Computed values

1. C15H12CoN6O3 [P-1]: r2SCAN+rVV10 volume 10.8 Å³/atom
2. Ti4CrRu3 [P4/mmm]: DFT (r2SCAN) elastic constant (C11) 386 GPa, elastic constant (C12) 102 GPa, elastic constant (C13) 108 GPa, elastic constant (C33) 361 GPa, elastic constant (C44) 88.2 GPa, elastic constant (C66) 87.2 GPa
3. ScPt2Si [Cmcm]: DFT (r2SCAN) electrons per atom (filled shells, Sc 3d) 1.9, band centre from the Fermi level (filled shells, Sc 3d) -2.67 eV, electrons per atom (filled shells, Pt 5d) 9.0, band centre from the Fermi level (filled shells, Pt 5d) -4.10 eV, electrons per atom (filled shells, Si 3p) 3.0, band centre from the Fermi level (filled shells, Si 3p) -4.83 eV
4. C6H4FeN3O4S [P-1]: r2SCAN+rVV10 bulk modulus 12 GPa
5. MgCoNi14 [Amm2]: DFT (r2SCAN) mean Bader basin volume (Mg) 4.5 Å³, mean Bader basin volume (Co) 11.7 Å³, mean Bader basin volume (Ni) 11.2 Å³
6. Rb2BaCdF6 [P21/c]: DFT (r2SCAN) energy of formation -3.13 eV/atom
7. La3ZnAlSe7 [P63]: r2SCAN+rVV10 electrons per atom (filled shells, La 5d) 1.8, electrons per atom (filled shells, La 4f) 0.2, band centre from the valence band top (filled shells, La 4f) -1.33 eV, electrons per atom (filled shells, Zn 3d) 10, band centre from the valence band top (filled shells, Zn 3d) -6.96 eV, electrons per atom (filled shells, Al 3p) 1.7
8. Sn(PO4)(OH) [P-1]: DFT (r2SCAN) hole mass (at 7° from [11−1]) 1.9 m_e, hole mass (at 14° from [1−10]) 3.7 m_e, hole mass (at 17° from [111]) 8.4 m_e
9. Ca2Mg2Zn15 [R-3m]: DFT (r2SCAN) reflectance (450 nm) 73 %, reflectance (550 nm) 73 %, reflectance (633 nm) 70 %, reflectance (650 nm) 70 %
10. Sr2Pd3AgZn4 [P-4m2]: DFT (r2SCAN) resistivity times mean free path along worst axis 27.2 ×10⁻¹⁶ Ω m²
11. Na5GaGe2 [P21/m]: r2SCAN + SOC valence spin splitting 0.00 meV, valence spin splitting coefficient α 0.00 eV Å, conduction spin splitting 0.00 meV, conduction spin splitting coefficient α 0.00 eV Å
12. Sr5Ag2O8 [I4/mmm]: DFT (r2SCAN) distance to the next valence band 0.00 eV